Calculations on La3Pt2AuIn3 in P-62m with DFT-r2SCAN yield a Re ε$_r$ at 633 nm wavelength of -5.8 and an ε″(633 nm) of 18. Calculations on CsNiAcF$_6$ in Imma, #74 with r2SCAN+U yield an average volume per atom of 18.1 Å³/atom. With DFT-r2SCAN, we obtain for La9Al3N2 in P-3m1 a saturation magnetic polarisation J$_s$ of 0.042 T and a degree of spin polarisation at the Fermi energy of 2 %. Calculations on Ca$_4$AgIn in P2$_1$/m, #11 with DFT-r2SCAN yield a mean Bader effective charge Q$_B$ of Ca of 1.23 e, a mean Bader effective charge Q$_B$ of Ag of -2.21 e and a mean Bader effective charge Q$_B$ of In of -2.71 e. With DFT-r2SCAN, we obtain for CaMg9Au3 in C2/m a (ρλ)_max (worst transport axis) of 16.7 ×10⁻¹⁶ Ω m². With DFT-r2SCAN, we obtain for Am$_2$Ge in P$\bar{6}$2m, #189 an average Bader volume per Am atom of 25.7 Å3 and an average Bader volume per Ge atom of 30.3 Å3. With DFT-r2SCAN, we obtain for LaYMn2Si2C in Cm a (ρλ)_max (worst transport axis) of 142 ×10⁻¹⁶ Ω m² and a spin polarization of the current of 9 %. With r2SCAN+U, we obtain for AlTaVO$_6$ in P4$_2$nm, #102 a mean combined spin moment of each V atom and the polarization it induces of 1 μB. With DFT-r2SCAN, we obtain for Ir$_4$CuAl$_5$ in P4/mmm, #123 a V$_{zz}$ at the Cu nucleus of -1.46 ×10²¹ V/m², a Cu-site field-gradient asymmetry parameter of 0.00, a modulus of the copper nuclear quadrupole coupling e²Qq/h of 7.78 MHz and a highest NQR transition frequency for Cu of 3.89 MHz. Calculations on ZrPd$_2$Zn$_2$ in C2/m, #12 with DFT-r2SCAN yield a number of electrons in occupied 4d states per Zr atom of 3.3, a DOS-weighted average of E − E$_F$ over occupied Zr 4d states of -2.85 eV, a number of electrons in occupied 4d states per Pd atom of 9.3, a DOS-weighted average of E − E$_F$ over occupied Pd 4d states of -3.73 eV, a number of electrons in occupied 3d states per Zn atom of 9.9 and a DOS-weighted average of E − E$_F$ over occupied Zn 3d states of -7.79 eV. With DFT-r2SCAN, we obtain for Sc$_2$NiPt$_3$Ga$_2$ in P3m1, #156 a mean Bader effective charge Q$_B$ of Sc of 1.70 e, a mean Bader effective charge Q$_B$ of Ni of -0.41 e, a mean Bader effective charge Q$_B$ of Pt of -1.33 e and a mean Bader effective charge Q$_B$ of Ga of 0.49 e. With DFT-r2SCAN, we obtain for V$_4$AuGeC$_2$ in P$\bar{6}$m2, #187 an average Bader volume per V atom of 9.0 Å3, an average Bader volume per Au atom of 21.0 Å3, an average Bader volume per Ge atom of 18.2 Å3 and an average Bader volume per C atom of 10.7 Å3.